CsAuO2 in Cmcm, no. 63
functional: r²SCAN
density: 6.09 g/cm³
cohesive energy: 3.34 eV/atom

potassium hexafluoroiridate(IV) in P-3m1, no. 164
functional: r²SCAN
density: 4.83 g/cm³
energy above competing phases: -71 meV/atom
cohesive energy: 3.99 eV/atom

Te2SO7 in Pmn21
functional: r²SCAN
density: 4.24 g/cm³
energy above competing phases: 18 meV/atom
cohesive energy: 3.93 eV/atom
lab value: density = 4.61 g/cm³ (calculated from X-ray cell)

CeIr4B4 in P42/n
functional: r²SCAN
density: 13.57 g/cm³
states at Fermi level: 0.57 per eV per atom

LaCu5Ge3 in Cmcm
functional: r²SCAN
density: 7.74 g/cm³
energy above competing phases: 45 meV/atom
cohesive energy: 4.18 eV/atom
states at Fermi level: 0.39 per eV per atom

Fe2In2Cr7S16 in R3m
functional: r²SCAN
density: 3.90 g/cm³
energy above competing phases: 6 meV/atom
cohesive energy: 4.09 eV/atom

BaMnSb2 in Imm2
functional: r2SCAN+rVV10
density: 5.92 g/cm³
energy above competing phases: -22 meV/atom
cohesive energy: 3.64 eV/atom

calcite-type strontium carbonate
functional: r²SCAN
density: 3.40 g/cm³
cohesive energy: 6.00 eV/atom
lab value: SrCO3 (strontianite, Pnma): density = 3.78 g/cm³ (from specific gravity)

CsMnFeSe3 in Ama2, no. 40
functional: r2SCAN+rVV10
density: 4.69 g/cm³
energy above competing phases: 47 meV/atom

CaHf4O9 in I-4, no. 82
functional: r²SCAN
density: 9.01 g/cm³
cohesive energy: 7.48 eV/atom

PbSnTe2 in R-3m, no. 166
functional: rev-vdW-DF2
density: 7.20 g/cm³
energy above competing phases: 5 meV/atom

Ta2NSe2 in P-3m1, no. 164
functional: r2SCAN+rVV10
density: 10.25 g/cm³
energy above competing phases: 130 meV/atom
cohesive energy: 6.38 eV/atom
states at Fermi level: 0.30 per eV per atom